hydroxylated (001) surface of anatase TiO₂ with 4.7 terminal OH groups per nm², C atom (in C2H3O2; bonded to 2 O and C) of the adsorbed product of the step OH* + AcOH → OAc* + H2O, surface coverage 0.78 nm⁻² by r2SCAN+rVV10 (remark: the real surface's full reconstruction is left out; the product may have lower forms) -> min. C-O bond distance 1.23 angstrom, C-O bond length (max) 1.31 angstrom, r(C-C) 1.49 angstrom, height z (z = 0 at the top heavy atom of the adsorbate-free surface) 1.0 angstrom